First-principles data

monoclinic AsOCl in P2₁/c, monoclinic by r2SCAN+rVV10 -> average partial charge on arsenic by Bader partitioning 1.72 e, average partial charge on oxygen by Bader partitioning -1.20 e, average partial charge on chlorine by Bader partitioning -0.52 e
monoclinic K₂ScU₃O₁₁ in C2/c, monoclinic by r2SCAN+U -> average partial charge on potassium by Bader partitioning 0.87 e, average partial charge on scandium by Bader partitioning 2.16 e, average partial charge on uranium by Bader partitioning 2.98 e, average partial charge on oxygen by Bader partitioning -1.17 e
monoclinic Pb₅GeBr₁₂ in C2/m, monoclinic by r2SCAN+rVV10 -> average partial charge on lead by Bader partitioning 1.19 e, average partial charge on germanium by Bader partitioning 1.01 e, average partial charge on bromine by Bader partitioning -0.58 e
triclinic Ni₇PtSi₈ in P1̄, triclinic by r2SCAN -> average partial charge on nickel by Bader partitioning -0.45 e, average partial charge on platinum by Bader partitioning -1.63 e, average partial charge on silicon by Bader partitioning 0.60 e
orthorhombic Mg₂RuIn in Imm2, orthorhombic by r2SCAN -> average partial charge on magnesium by Bader partitioning 1.54 e, average partial charge on ruthenium by Bader partitioning -2.19 e, average partial charge on indium by Bader partitioning -0.89 e
LaY3Co in Pm-3m by r2SCAN -> average partial charge on lanthanum by Bader partitioning 0.24 e, average partial charge on yttrium by Bader partitioning 0.98 e, average partial charge on cobalt by Bader partitioning -3.19 e
Zn3Te2Se in Cc by r2SCAN+rVV10 -> average partial charge on zinc by Bader partitioning 0.67 e, average partial charge on tellurium by Bader partitioning -0.60 e, average partial charge on selenium by Bader partitioning -0.82 e
Ag2Au9Ga4 in P-3m1 by r2SCAN -> average partial charge on silver by Bader partitioning 0.24 e, average partial charge on gold by Bader partitioning -0.37 e, average partial charge on gallium by Bader partitioning 0.72 e
La2Pd4In5 in Fmmm by r2SCAN -> average partial charge on lanthanum by Bader partitioning 1.56 e, average partial charge on palladium by Bader partitioning -0.85 e, average partial charge on indium by Bader partitioning 0.06 e
orthorhombic YMn₆Co₆ in Immm, orthorhombic by r2SCAN -> average partial charge on yttrium by Bader partitioning 1.65 e, average partial charge on manganese by Bader partitioning 0.26 e, average partial charge on cobalt by Bader partitioning -0.53 e
cubic ScAgAuIn in F4̄3m, cubic by r2SCAN -> average partial charge on scandium by Bader partitioning 1.60 e, average partial charge on silver by Bader partitioning -0.58 e, average partial charge on gold by Bader partitioning -1.31 e, average partial charge on indium by Bader partitioning 0.30 e
YPS in Pnma by r2SCAN -> average partial charge on yttrium by Bader partitioning 1.95 e, average partial charge on phosphorus by Bader partitioning -0.60 e, average partial charge on sulfur by Bader partitioning -1.36 e
monoclinic Co₂Zn₃Ga₇ in C2/c, monoclinic by r2SCAN -> average partial charge on cobalt by Bader partitioning -0.55 e, average partial charge on zinc by Bader partitioning 0.20 e, average partial charge on gallium by Bader partitioning 0.07 e
trigonal Y₃ZnAl₂ in P3̄m1, trigonal by r2SCAN -> average partial charge on yttrium by Bader partitioning 1.39 e, average partial charge on zinc by Bader partitioning -1.18 e, average partial charge on aluminum by Bader partitioning -1.50 e
CaMg30NbO32 in P4/mmm by r2SCAN -> average partial charge on calcium by Bader partitioning 1.46 e, average partial charge on magnesium by Bader partitioning 1.74 e, average partial charge on niobium by Bader partitioning 1.41 e, average partial charge on oxygen by Bader partitioning -1.72 e
cubic Fr₂TlGaF₆ in Fm3̄m, cubic by r2SCAN -> average partial charge on francium by Bader partitioning 0.93 e, average partial charge on thallium by Bader partitioning 0.88 e, average partial charge on gallium by Bader partitioning 2.18 e, average partial charge on fluorine by Bader partitioning -0.82 e
monoclinic CaPt₃Al₆ in P2₁/m, monoclinic by r2SCAN -> average partial charge on calcium by Bader partitioning 1.39 e, average partial charge on platinum by Bader partitioning -4.00 e, average partial charge on aluminum by Bader partitioning 1.77 e
orthorhombic CsFe₂S₃ in Cmcm, orthorhombic by r2SCAN+rVV10 -> average partial charge on cesium by Bader partitioning 0.83 e, average partial charge on iron by Bader partitioning 0.99 e, average partial charge on sulfur by Bader partitioning -0.94 e
orthorhombic Ba₃Ag₉Zn₂ in Immm, orthorhombic by r2SCAN -> average partial charge on barium by Bader partitioning 1.26 e, average partial charge on silver by Bader partitioning -0.43 e, average partial charge on zinc by Bader partitioning 0.05 e
orthorhombic Ba₃Sr₂Pd in Immm, orthorhombic by r2SCAN -> average partial charge on barium by Bader partitioning 0.78 e, average partial charge on strontium by Bader partitioning -0.32 e, average partial charge on palladium by Bader partitioning -1.71 e
La3Mg2TaO9 in P21/c by r2SCAN -> average partial charge on lanthanum by Bader partitioning 2.14 e, average partial charge on magnesium by Bader partitioning 1.75 e, average partial charge on tantalum by Bader partitioning 2.97 e, average partial charge on oxygen by Bader partitioning -1.43 e
orthorhombic Y₂GaSi₃ in Imm2, orthorhombic by r2SCAN -> average partial charge on yttrium by Bader partitioning 1.61 e, average partial charge on gallium by Bader partitioning -0.66 e, average partial charge on silicon by Bader partitioning -0.85 e
tetragonal SrZrPt in P4/nmm, tetragonal by r2SCAN -> average partial charge on strontium by Bader partitioning 1.28 e, average partial charge on zirconium by Bader partitioning 1.41 e, average partial charge on platinum by Bader partitioning -2.69 e
Ba2OBrF in P3m1 by r2SCAN+rVV10 -> average partial charge on barium by Bader partitioning 1.55 e, average partial charge on oxygen by Bader partitioning -1.45 e, average partial charge on bromine by Bader partitioning -0.80 e, average partial charge on fluorine by Bader partitioning -0.85 e
tetragonal Y₂Co₃NiGe₄ in P4̄m2, tetragonal by r2SCAN -> average partial charge on yttrium by Bader partitioning 1.75 e, average partial charge on cobalt by Bader partitioning -0.49 e, average partial charge on nickel by Bader partitioning -0.40 e, average partial charge on germanium by Bader partitioning -0.41 e
orthorhombic FeNi₄Pt in Cmmm, orthorhombic by r2SCAN -> average partial charge on iron by Bader partitioning 0.74 e, average partial charge on nickel by Bader partitioning 0.03 e, average partial charge on platinum by Bader partitioning -0.88 e
Rh2PtZn in I-4m2 by r2SCAN -> average partial charge on rhodium by Bader partitioning -0.05 e, average partial charge on platinum by Bader partitioning -0.51 e, average partial charge on zinc by Bader partitioning 0.61 e
orthorhombic CeHf₂MoO₈ in Cmmm, orthorhombic by r2SCAN+U -> average partial charge on cerium by Bader partitioning 2.43 e, average partial charge on hafnium by Bader partitioning 2.73 e, average partial charge on molybdenum by Bader partitioning 2.42 e, average partial charge on oxygen by Bader partitioning -1.29 e
orthorhombic AlPoCl in Pnnm, orthorhombic by r2SCAN+rVV10 -> average partial charge on aluminum by Bader partitioning 1.99 e, average partial charge on polonium by Bader partitioning -1.13 e, average partial charge on chlorine by Bader partitioning -0.85 e
triclinic SbCNS₃F₆ in P1̄, triclinic by r2SCAN+rVV10 -> average partial charge on antimony by Bader partitioning 3.40 e, average partial charge on carbon by Bader partitioning 0.65 e, average partial charge on nitrogen by Bader partitioning -1.37 e, average partial charge on sulfur by Bader partitioning 0.55 e, average partial charge on fluorine by Bader partitioning -0.72 e
tetragonal Y₄GeS₃ in I4/mmm, tetragonal by r2SCAN -> average partial charge on yttrium by Bader partitioning 1.76 e, average partial charge on germanium by Bader partitioning -2.13 e, average partial charge on sulfur by Bader partitioning -1.63 e
orthorhombic Y₃CS₂ in Immm, orthorhombic by r2SCAN -> average partial charge on yttrium by Bader partitioning 1.82 e, average partial charge on carbon by Bader partitioning -2.33 e, average partial charge on sulfur by Bader partitioning -1.56 e